r²SCAN predicts that SnSSe (space group Cc) (remark: doubtful: two programs disagree under PBEsol) has an a-axis lattice constant of 8.494 angstrom and a b lattice parameter of 8.549 angstrom.
r2SCAN+D3(BJ) gives 1T-hafnium diselenide (-1.5% [11-20] uniaxial strain) an a-axis lattice constant of 3.738 angstrom, a unit-cell parameter c of 6.215 angstrom, a D_calc of 7.497 g/cm3, an average nearest-neighbor distance of 2.653 angstrom, a minimum first-shell distance around Se of 2.653 angstrom and a maximum distance from Se to its first-shell neighbors of 2.666 angstrom. As measured, unstrained HfSe2 (P-3m1) has a = 3.75, c = 6.16 Å (X-ray diffraction) and a density of 7.46 g/cm³.